{"compound": "tetragonal UAgF6", "space_group": "P4_2/mcm, #132", "method": "HSE06 hybrid DFT", "magnetic moment per atom [μ_B/atom]": 0.00}
{"compound": "orthorhombic SnAg2Se3", "space_group": "Imm2, #44", "method": "r2SCAN+rVV10", "magnetic moment per atom [μ_B/atom]": 0.00}
{"compound": "hexagonal Ga9Co2Sr", "space_group": "P6/mmm, #191", "method": "r2SCAN meta-GGA", "formation energy per atom [eV atom⁻¹]": -0.31}
{"compound": "Pd2RhTe2", "space_group": "Cmcm", "system": "no spin", "method": "r2SCAN meta-GGA", "formation energy per atom [eV atom⁻¹]": -0.28}